First-principles data

* PrFe2B2 (I4/mmm): r²SCAN+rVV10 (remark: 4f moments left out) net spin moment 0.53 μB per atom